Computed values

Within DFT (PBEsol), tetragonal La₂AsSb [P4/mmm, tetragonal] is found to have a calculated density of 6.328 g/cm^3 and an average nearest-neighbor distance of 3.145 Å. tetragonal ZrRuCoGe [P4/nmm, tetragonal] was studied in r2SCAN meta-GGA, where its calculated density equals 9.357 g/cm^3 and its average nearest-neighbor distance equals 2.625 Å. Within r2SCAN meta-GGA, orthorhombic In₃Ga₃PSb₅ [Pmm2, orthorhombic] is found to have a calculated density of 6.771 g/cm^3, an average nearest-neighbor distance of 2.859 Å, a length of lattice vector a of 5.554 Å, a b lattice parameter of 5.605 Å, a c of 9.402 Å and an avg. NN distance at the P site (6 neighbors) of 2.866 Å. SnBiSe2 [P21/m] was studied in DFT (PBEsol), where its calculated density equals 7.557 g/cm^3, its average nearest-neighbor distance equals 2.919 Å, its length of lattice vector a equals 4.360 Å, its b lattice parameter equals 4.161 Å, its c equals 11.88 Å and its angle between the a and c axes of the conventional cell equals 97.93 deg. Within r2SCAN meta-GGA, Mg2PN3 [Cmce] is found to have a calculated density of 3.342 g/cm^3, an average nearest-neighbor distance of 1.773 Å, a length of lattice vector a of 5.063 Å, a b lattice parameter of 9.544 Å, a c of 10.00 Å and an average first-shell bond length around the Mg site of 2.319 Å. Within r2SCAN meta-GGA, monoclinic Ca₂IrAlO₆ [C2/m, monoclinic] is found to have a calculated density of 6.041 g/cm^3, an average nearest-neighbor distance of 1.983 Å, a length of lattice vector a of 9.254 Å, a b lattice parameter of 5.341 Å, a c of 5.408 Å and an angle between the a and c axes of the conventional cell of 125.6 deg. ZrPtSi [P-62m] was studied in r2SCAN meta-GGA, where its calculated density equals 10.59 g/cm^3, its average nearest-neighbor distance equals 2.577 Å, its length of lattice vector a equals 6.588 Å, its c equals 3.934 Å and its avg. NN distance at the Zr site (15 neighbors) equals 3.058 Å. tetragonal Mn₂Fe₅Zn [I4/mmm, tetragonal] was studied in DFT (PBEsol) (remark: doubtful), where its calculated density equals 8.707 g/cm^3, its average nearest-neighbor distance equals 2.425 Å, its length of lattice vector a equals 3.516 Å, its c equals 14.02 Å and its avg. NN distance at the Zn site (14 neighbors) equals 2.654 Å. Within r2SCAN+rVV10, monoclinic Sn₂H₂Cl₄ [P2₁/c, monoclinic] is found to have a calculated density of 3.218 g/cm^3, an average nearest-neighbor distance of 2.022 Å, a length of lattice vector a of 7.535 Å, a b lattice parameter of 6.177 Å, a c of 8.831 Å and an angle between the a and c axes of the conventional cell of 106.8 deg. Within HSE06 hybrid DFT, orthorhombic Li₂NaTaSe₂S₂ [Fmm2, orthorhombic] is found to have a calculated density of 3.625 g/cm^3, an average nearest-neighbor distance of 2.428 Å, a length of lattice vector a of 8.788 Å, a b lattice parameter of 8.842 Å, a c of 10.38 Å and an avg. NN distance at the Na site (4 neighbors) of 2.855 Å. In3Au2P5 [P4/mmm] was studied in r2SCAN meta-GGA, where its calculated density equals 7.050 g/cm^3, its average nearest-neighbor distance equals 2.480 Å, its length of lattice vector a equals 3.596 Å, its c equals 16.27 Å and its avg. NN distance at the Au site (5 neighbors) equals 2.604 Å. Within HSE06 hybrid DFT, SbNO [I212121] is found to have a calculated density of 4.088 g/cm^3, an average nearest-neighbor distance of 1.919 Å, a length of lattice vector a of 5.353 Å, a b lattice parameter of 5.830 Å, a c of 7.900 Å and an avg. NN distance at the Sb site (4 neighbors) of 1.920 Å. orthorhombic RuPd₃Ir₂Si₃ [Imm2, orthorhombic] was studied in r2SCAN meta-GGA, where its calculated density equals 11.65 g/cm^3, its average nearest-neighbor distance equals 2.407 Å, its length of lattice vector a equals 7.451 Å, its b lattice parameter equals 10.79 Å and its c equals 6.310 Å. Within DFT (PBEsol), monoclinic Rb₂I₃Br [C2/m, monoclinic] is found to have a calculated density of 3.195 g/cm^3, an average nearest-neighbor distance of 3.186 Å, a length of lattice vector a of 10.08 Å, a b lattice parameter of 5.475 Å, a c of 12.77 Å and an angle between the a and c axes of the conventional cell of 111.3 deg. monoclinic TiZrW₂C₄ [P2/m, monoclinic] was studied in r2SCAN meta-GGA, where its calculated density equals 10.59 g/cm^3, its average nearest-neighbor distance equals 2.188 Å, its length of lattice vector a equals 5.412 Å, its b lattice parameter equals 3.127 Å, its c equals 5.445 Å and its angle between the a and c axes of the conventional cell equals 109.3 deg. InBi3STe5 [Cm] was studied in r2SCAN+rVV10, where its calculated density equals 6.913 g/cm^3, its average nearest-neighbor distance equals 2.855 Å, its length of lattice vector a equals 21.12 Å, its b lattice parameter equals 4.361 Å, its c equals 7.374 Å and its angle between the a and c axes of the conventional cell equals 92.79 deg. orthorhombic Li₂GeO₃ [Imm2, orthorhombic] was studied in r2SCAN meta-GGA, where its calculated density equals 3.569 g/cm^3, its average nearest-neighbor distance equals 1.802 Å, its length of lattice vector a equals 3.011 Å, its b lattice parameter equals 9.452 Å, its c equals 4.398 Å and its avg. NN distance at the Li site (3 neighbors) equals 1.911 Å. In experiments on Li2GeO3 (orthorhombic, Cmc21), the density is 3.53 g/cm³. Within DFT (PBEsol), cubic Ir₇Ni [Fm-3m, cubic] (under uniaxial strain of +1.5% in the [110] direction) is found to have a calculated density of 21.03 g/cm^3, an average nearest-neighbor distance of 2.686 Å, a shortest Ni–neighbor distance in the first coordination shell of 2.686 Å, a largest Ni–ligand distance in the first coordination shell of 2.730 Å and a mean transverse strain ε_trans of -0.365 %. Within r2SCAN meta-GGA, orthorhombic MgHg₃Te₄ [Amm2, orthorhombic] is found to have a calculated density of 6.721 g/cm^3, an average nearest-neighbor distance of 2.824 Å, a length of lattice vector a of 4.643 Å, a b lattice parameter of 9.255 Å, a c of 13.07 Å and an avg. NN distance at the Mg site (4 neighbors) of 2.805 Å. Within r2SCAN meta-GGA, orthorhombic Zr₂BiSb₃ [Fmm2, orthorhombic] is found to have a calculated density of 8.381 g/cm^3, an average nearest-neighbor distance of 2.955 Å, a length of lattice vector a of 6.278 Å, a b lattice parameter of 9.849 Å, a c of 9.698 Å and an avg. NN distance at the Zr site (10 neighbors) of 3.083 Å. Within HSE06 hybrid DFT, SrSiF [R-3m] is found to have a calculated density of 3.702 g/cm^3, an average nearest-neighbor distance of 2.475 Å, a length of lattice vector a of 3.991 Å, a c of 26.29 Å and an average first-shell bond length around the Si site of 2.462 Å. Al3MoRu2 [P4/mmm] was studied in r2SCAN meta-GGA, where its calculated density equals 7.550 g/cm^3, its average nearest-neighbor distance equals 2.571 Å, its length of lattice vector a equals 2.959 Å, its c equals 9.522 Å and its avg. NN distance at the Al site (8 neighbors) equals 2.631 Å. tetragonal LaPt₃B [P4mm, tetragonal] was studied in r2SCAN meta-GGA, where its calculated density equals 14.55 g/cm^3, its average nearest-neighbor distance equals 2.326 Å, its length of lattice vector a equals 4.040 Å, its c equals 5.140 Å and its avg. NN distance at the La site (16 neighbors) equals 3.175 Å. Within DFT (PBEsol), orthorhombic Cu₂Ni [Cmcm, orthorhombic] is found to have a calculated density of 9.407 g/cm^3, an average nearest-neighbor distance of 2.471 Å, a length of lattice vector a of 3.542 Å, a b lattice parameter of 10.47 Å, a c of 3.537 Å and an avg. NN distance at the Cu site (12 neighbors) of 2.493 Å. Within r2SCAN meta-GGA, tetragonal PbHgS₂ [P4/mmm, tetragonal] is found to have a calculated density of 7.918 g/cm^3, an average nearest-neighbor distance of 2.768 Å, a length of lattice vector a of 3.938 Å, a c of 12.77 Å and an avg. NN distance at the S site (10 neighbors) of 3.241 Å. Within DFT (PBEsol), trigonal CeAg₃Sb₂ [P-3m1, trigonal] is found to have a calculated density of 8.862 g/cm^3, an average nearest-neighbor distance of 2.854 Å, a length of lattice vector a of 4.602 Å, a c of 7.224 Å and an avg. NN distance at the Ce site (6 neighbors) of 3.156 Å. triclinic C₂₈H₂₄N₂O₄Te₄ [P-1, triclinic] was studied in HSE06+D3, where its calculated density equals 2.192 g/cm^3, its average nearest-neighbor distance equals 1.223 Å, its length of lattice vector a equals 5.085 Å, its b lattice parameter equals 11.06 Å, its c equals 13.80 Å and its avg. NN distance at the Te site (2 neighbors) equals 2.062 Å. tetragonal Zr₄Al [I4/mmm, tetragonal] was studied in r2SCAN meta-GGA, where its calculated density equals 5.966 g/cm^3, its average nearest-neighbor distance equals 3.063 Å, its length of lattice vector a equals 3.174 Å, its c equals 21.66 Å and its avg. NN distance at the Zr site (14 neighbors) equals 3.323 Å. monoclinic Hf₃P₄ [C2/m, monoclinic] was studied in r2SCAN meta-GGA, where its calculated density equals 7.700 g/cm^3, its average nearest-neighbor distance equals 2.573 Å, its length of lattice vector a equals 12.30 Å, its b lattice parameter equals 3.684 Å, its c equals 6.401 Å and its angle between the a and c axes of the conventional cell equals 101.4 deg. Within DFT (PBEsol), tetragonal Co₄PtAl₃ [P4mm, tetragonal] is found to have a calculated density of 8.649 g/cm^3, an average nearest-neighbor distance of 2.421 Å, a length of lattice vector a of 2.981 Å, a c of 11.06 Å and an avg. NN distance at the Pt site (9 neighbors) of 2.605 Å. monoclinic V₂Ni₇ [C2/m, monoclinic] was studied in r2SCAN meta-GGA, where its calculated density equals 8.535 g/cm^3, its average nearest-neighbor distance equals 2.301 Å, its length of lattice vector a equals 4.368 Å, its b lattice parameter equals 8.024 Å, its c equals 6.096 Å and its angle between the a and c axes of the conventional cell equals 111.0 deg. Within r2SCAN meta-GGA, tetragonal MnNi₂Mg₃ [P4/mmm, tetragonal] (remark: not the ground state) is found to have a calculated density of 4.431 g/cm^3, an average nearest-neighbor distance of 2.669 Å, a length of lattice vector a of 2.956 Å, a c of 10.52 Å and an average first-shell bond length around the Mg site of 2.811 Å.